Computed values

Calculations on a Si dopant on an As site (4-fold site) in Ca₂MgRh₄As₃ [P4̄m2] (1 in 12) with HSEsol yield a density of states within about 0.4 eV of the Fermi level of 0.297 states/eV per atom.

Calculations on Hf₂SnSe₄Te₂ [P3m1] with r2SCAN-L yield a density of states within about 0.4 eV of the Fermi level of 0.175 states/eV per atom.

With HSE12s, we obtain for a neutral native Ba interstitial in Ba₂Ag₃ZnAl₄ [P4̄m2] (30-atom cell) a density of states within about 0.4 eV of the Fermi level of 0.436 states/eV per atom.

Calculations on the neutral Mg vacancy in MgRhCu₂ [P4/mmm] (32-atom cell) with optPBE-vdW yield a density of states within about 0.4 eV of the Fermi level of 0.581 states/eV per atom.

With PBEsol, we obtain for Ta substituting for Ti (14-fold site) in Ti5MoBi2 [I4/mmm] (1 in 20) a density of states within about 0.4 eV of the Fermi level of 0.877 states/eV per atom.

With HSE06, we obtain for Sc₆Al₂CN [Fm3̄m] a density of states within about 0.4 eV of the Fermi level of 0.290 states/eV per atom.

Calculations on neutral interstitial He in Pd₄CuGaAs [P4/mmm] (28-atom cell) with r2SCAN yield a density of states within about 0.4 eV of the Fermi level of 0.389 states/eV per atom.

With HSE06, we obtain for LiMn₃S₄F₂ [P3̄m1] a density of states within about 0.4 eV of the Fermi level of 0.146 states/eV per atom, a spin polarisation near the Fermi level of 99.92 % and a largest spin moment on one atom of 4.308 μB.